* 1T-platinum ditelluride: rev-vdW-DF2 N(E) within ~0.4 eV of E$_F$ 0.417 states/eV per atom, highest Γ-point phonon frequency of the simulation cell 166.0 cm-1
* Mg2AlGa3O8 (space group Cm): DFT-r2SCAN (remark: doubtful) reciprocal of the direction-averaged inverse hole effective mass 1.675 mₑ
* AlPt (space group No. 221), on the lattice of ScPt: DFT-PBEsol N(E) within ~0.2 eV of E$_F$ 0.385 states/eV per atom
* Ba2CuZn (space group R3m): rVV10 compression modulus 17 GPa
* MgVO$_3$ (space group No. 63): DFT-HSE06 calculated energy band gap 4.04 eV
* Cd$_8$S$_6$SeTe (space group No. 160), -2% uniaxial strain along [0001]: DFT-r2SCAN cell parameter a 4.262 Å, length of lattice vector c 81.48 Å, mass density 5.045 g/cm3, mean nearest-neighbour (NN) spacing 2.562 Å, minimum first-shell coordination distance d$_{min}$ of Se 2.619 Å, longest Se–neighbour distance in the first coordination sphere 2.623 Å
* CsYSe$_2$ (space group No. 164): DFT-PBEsol static dielectric constant 13.3
* Ga$_4$P$_3$N (space group No. 160): DFT-r2SCAN softest optical mode frequency at q = 0 (negative if unstable) 68.34 cm-1
* YAl2S3 (space group P-3m1): DFT (LDA) N(E) within ~0.2 eV of E$_F$ 0.373 states/eV per atom
* Zr$_3$CoPtNiAl$_3$ (space group No. 174): r2SCAN+rVV10 N(E) within ~0.2 eV of E$_F$ 0.430 states/eV per atom
* Ti$_2$PdPtZn$_2$In$_2$ (space group No. 115): DFT-r2SCAN N(E) within ~0.2 eV of E$_F$ 0.458 states/eV per atom
* CrMo$_2$Co$_6$Zn$_3$ (space group No. 65): DFT-PBEsol enthalpy of formation -0.03 eV per atom